DFT results

With r2SCAN+rVV10 with independent particles and HSE06's gap, at long wavelengths, we obtain for NaN5 (space group C2/c) (gap: HSE06, wavelength: 589, thickness: 500) an independent-particle refractive index in the long-wavelength limit of 1.55 and a zero-frequency birefringence at the independent-particle level of 0.273.
Calculations on BaLu2PdO5 (space group Pnma) (temperature: 300) with Boltzmann equation in r2SCAN yield an isotropic average of the lattice thermal conductivity at room temperature at the r2SCAN level of 2.21 W/m·K, a smallest principal value of the lattice thermal conductivity tensor at room temperature from the Boltzmann transport equation with r²SCAN of 1.91 W/m·K, a ratio of maximum to minimum directional lattice thermal conductivity at room temperature from the Boltzmann transport equation with the r2SCAN functional of 1.30, a mean relative phonon linewidth at room temperature (r2SCAN) of 3.1 % and a wave-like tunneling fraction of the lattice thermal conductivity at room temperature from the Boltzmann transport equation with r2SCAN of 21.00 %.
Calculations on Ca4SnTe5 (space group C2/m) with DFT (r2SCAN) yield a bulk modulus K of 41 GPa.
Calculations on Cu5Zn4Al (space group P4/mmm) with DFT (r2SCAN) yield a mass per unit volume of 8.04 g/cc, an E_hull (compound itself excluded from the hull) of 20 meV/atom, a cohesive energy (E_coh) of 3.03 eV atom⁻¹ and a N(EF) of 0.22 per eV per atom.
Calculations on KMo2O4 (space group P-1) with hybrid DFT (HSE06) yield a calculated smallest direct gap of 0.84 eV, a mass per unit volume of 5.20 g/cc and an E_hull (compound itself excluded from the hull) of -11 meV/atom.
Calculations on Pa3Ge (space group Pm-3m) with r2SCAN, intrinsic part, bands filled at 300 K yield an intrinsic spin Hall conductivity calculated with r²SCAN of 93 ħ/e S/cm and a r2SCAN spin Hall conductivity with spin polarization parallel to the spin current of 0 ħ/e S/cm.
With DFT (r2SCAN), we obtain for Ba4Ta6O19 (space group I23) a calculated bandgap energy of 2.47 eV.
With TASK, we obtain for Ga3AlTeSe3 (space group P3m1) a calculated bandgap energy of 1.95 eV.
Calculations on Li2W4O8I3Br7 (space group P-1) with r2SCAN+rVV10 yield a ΔEf of -1.49 eV atom⁻¹.
Calculations on MnFe2Co3 (space group P-3m1) with DFT (r2SCAN) yield a mass per unit volume of 8.28 g/cc, an E_hull (compound itself excluded from the hull) of 0 meV/atom, a cohesive energy (E_coh) of 4.67 eV atom⁻¹ and a N(EF) of 0.15 per eV per atom.
With DFT (r2SCAN), we obtain for Ti3Be2Ge2 (space group Immm) an atomic volume of 13.9 Å³/atom.
With DFT (r2SCAN), we obtain for the Cd4SeS3(331) surface (space group P-43m) a surface energy of 0.56 J m⁻².
With r2SCAN+U, we obtain for orthorhombic LaTiO3 a magnetization M of 0.00 Bohr magnetons per atom. Experimentally, LaTiO3 (phase not stated) has a saturation moment per atom of 0.0014 μB (4.2 K, weak ferromagnet).
Calculations on NdGdO3 (space group Pna21) with HSE06, on the structure from r2SCAN yield an electronic part of the relative permittivity (εel) of 4.03.
Calculations on InTi3N2 (space group P6_3/mmc) with linear response in r2SCAN yield an electron-phonon coupling constant λ of 0.66.
Calculations on Sr2Ga2O5 (space group Pbca) with DFT (r2SCAN) yield a MFP below which phonons contribute 50% of κ_lat at room temperature (r²SCAN, BTE) of 42.2 nm, an average LTC at room temperature excluding isotope scattering, from r2SCAN Boltzmann transport calculations of 2.41 W/m·K and a fractional four-phonon contribution to the inverse lifetime of heat-carrying phonons at room temperature from Boltzmann transport theory at the r2SCAN level of 11.3 %.